Computed values

Task: estimate the LDA result for ZrO2 (polar orthorhombic Pca2₁) doped with Sr on 3.12% of the cation sublattice and charge-balanced by vacancies on 1.56% of O sites (Zr31SrO63 SQS (one configuration), (001) film strained biaxially by +1%, collective polarization reversal, anions crossing the cation planes, Pbcm-mediated) (remark: the same calculation in r2SCAN+rVV10 missed its lab check; real films switch at far lower fields).
Answer: intrinsic coercive field from the maximum slope of the switching path, forward 15.1 MV/cm and Ec (intrinsic, max. path slope, backward) 15.1 MV/cm